DFT results

PBEsol ΔSCF predicts that Ca3Gd9Al13Si7O44N4 in C2 has a Stokes shift of Ce³⁺ of 0.35 eV.
PBEsol ΔSCF predicts that Rb2GdScO4 (rubidium gadolinium scandium oxide) in P2/c has a Stokes shift of Ce³⁺ of 0.31 eV.
r2SCAN+U ΔSCF gives La12OCl34 in Pm (site: La5) a Stokes shift of Ce³⁺ of 0.11 eV.
r2SCAN+U ΔSCF predicts that grossular garnet Ca3Al2Si3O12 has a Stokes shift of Ce³⁺ of 0.25 eV.